[DD-r2SCANH] MgCrO4 (Cmcm), on the lattice of MgMoO4: theoretical electronic band gap = 4.6 eV
[r2SCAN meta-GGA] K3LuBi2O8 (P-3m1, no. 164): volume = 18 Å³/atom
[r2SCAN meta-GGA] HfTi3Zn2 (P4mm): ρ_0 × λ (∥ c) = 17.86 10⁻¹⁶ Ω m²
[HSE06 hybrid DFT] zinc tin arsenide (R3m, no. 160): ΔH_f = -0.2 eV per atom [observed: ZnSnAs2 (I-42d): formation enthalpy = -58.6 kJ/mol]
[r2SCAN meta-GGA] Ta8Co3C (P422, no. 89) (remark: without LO-TO splitting): highest Γ-point phonon frequency = 371 1/cm
[r2SCAN+D3(BJ)] BAl3N2As2 (Cm, no. 8): volume = 14 Å³/atom
[HSEsol] BaMgC2O6 (R-3, no. 148): effective mass of electrons = 0.91 m_0
[GGA-PBEsol] Hf3TaCN3 (Pm-3m, no. 221): volume = 11 Å³/atom